First-principles data

- AlCuSeS (I2$_{1}$2$_{1}$2$_{1}$, orthorhombic): Boltzmann equation in r²SCAN+rVV10 proportion of κ$_{lat}$ due to interband phonon tunnelling at 300 K (r2SCAN with vdW interactions) 2.07 %, κ$_{ph}$ anisotropy ratio (max/min, 300 K, r2SCAN-BTE) 1.07, κ$_{lat}$ along the lowest-conductivity axis (T = 300 K, BTE, r²SCAN) 5.64 W m-1 K-1, mean phonon Γ/ω (r2SCAN+vdW, 300 K) 2.5 %, κ$_{l}$,avg (300 K, phonon BTE, r2SCAN) 5.83 W m-1 K-1
- RbGe3As3 (Pnma): Boltzmann equation in r²SCAN+rVV10 proportion of κ$_{lat}$ due to interband phonon tunnelling at 300 K (r2SCAN with vdW interactions) 3.58 %, κ$_{ph}$ anisotropy ratio (max/min, 300 K, r2SCAN-BTE) 13.17, κ$_{lat}$ along the lowest-conductivity axis (T = 300 K, BTE, r²SCAN) 0.43 W m-1 K-1, mean phonon Γ/ω (r2SCAN+vdW, 300 K) 1.0 %, κ$_{l}$,avg (300 K, phonon BTE, r2SCAN) 2.44 W m-1 K-1
- CdCu$_{2}$SiTe$_{2}$Se$_{2}$ (Fmm2, orthorhombic): Boltzmann equation in r²SCAN+rVV10 proportion of κ$_{lat}$ due to interband phonon tunnelling at 300 K (r2SCAN with vdW interactions) 3.27 %, κ$_{ph}$ anisotropy ratio (max/min, 300 K, r2SCAN-BTE) 1.23, κ$_{lat}$ along the lowest-conductivity axis (T = 300 K, BTE, r²SCAN) 2.79 W m-1 K-1, mean phonon Γ/ω (r2SCAN+vdW, 300 K) 2.8 %, κ$_{l}$,avg (300 K, phonon BTE, r2SCAN) 3.19 W m-1 K-1
- InScTe$_{3}$ (Cmc2$_{1}$, orthorhombic): Boltzmann equation in r²SCAN+rVV10 proportion of κ$_{lat}$ due to interband phonon tunnelling at 300 K (r2SCAN with vdW interactions) 2.34 %, κ$_{lat}$ along the lowest-conductivity axis (T = 300 K, BTE, r²SCAN) 0.64 W m-1 K-1, mean phonon Γ/ω (r2SCAN+vdW, 300 K) 1.7 %, κ$_{l}$,avg (300 K, phonon BTE, r2SCAN) 2.56 W m-1 K-1
- hexaindium heptasulfide (P2$_{1}$/m, monoclinic): Boltzmann equation in r²SCAN+rVV10 proportion of κ$_{lat}$ due to interband phonon tunnelling at 300 K (r2SCAN with vdW interactions) 32.19 %, κ$_{ph}$ anisotropy ratio (max/min, 300 K, r2SCAN-BTE) 2.33, κ$_{lat}$ along the lowest-conductivity axis (T = 300 K, BTE, r²SCAN) 0.55 W m-1 K-1, mean phonon Γ/ω (r2SCAN+vdW, 300 K) 4.6 %, κ$_{l}$,avg (300 K, phonon BTE, r2SCAN) 0.85 W m-1 K-1
- Cu$_{2}$NdLa$_{3}$Ba$_{2}$O$_{10}$ (Amm2, orthorhombic): Boltzmann equation in r²SCAN+rVV10 proportion of κ$_{lat}$ due to interband phonon tunnelling at 300 K (r2SCAN with vdW interactions) 15.4 %, mean phonon Γ/ω (r2SCAN+vdW, 300 K) 2.6 %
- HgCu$_{2}$SiTe$_{2}$S$_{2}$ (C2, monoclinic): Boltzmann equation in r²SCAN+rVV10 proportion of κ$_{lat}$ due to interband phonon tunnelling at 300 K (r2SCAN with vdW interactions) 4.64 %, κ$_{ph}$ anisotropy ratio (max/min, 300 K, r2SCAN-BTE) 1.47, κ$_{lat}$ along the lowest-conductivity axis (T = 300 K, BTE, r²SCAN) 1.16 W m-1 K-1, mean phonon Γ/ω (r2SCAN+vdW, 300 K) 2.9 %, κ$_{l}$,avg (300 K, phonon BTE, r2SCAN) 1.47 W m-1 K-1
- Mg$_{3}$Cs$_{2}$Te$_{4}$ (Ibam, orthorhombic): Boltzmann equation in r²SCAN+rVV10 proportion of κ$_{lat}$ due to interband phonon tunnelling at 300 K (r2SCAN with vdW interactions) 13.11 %, κ$_{ph}$ anisotropy ratio (max/min, 300 K, r2SCAN-BTE) 1.43, κ$_{lat}$ along the lowest-conductivity axis (T = 300 K, BTE, r²SCAN) 0.64 W m-1 K-1, mean phonon Γ/ω (r2SCAN+vdW, 300 K) 2.1 %, κ$_{l}$,avg (300 K, phonon BTE, r2SCAN) 0.80 W m-1 K-1